Calculated properties

## m-HfO₂, pair made of a tungsten-for-hafnium substitution and a scandium-for-hafnium substitution, charge 0, spin 1/2, about C1 symmetry, nucleus: Hf with 7 O at 2.04 to 2.23 Å, 3.42 Å from the atom with the most spin
PBEsol on HSE06 geometries results
remark: hardly checked against measurements for such a metal; the isotropic part lacks core polarization
isotropic ¹⁷⁷Hf hyperfine coupling a: 28.4 MHz
axial ¹⁷⁷Hf hyperfine coupling b (A∥ = a + 2b): 1.03 MHz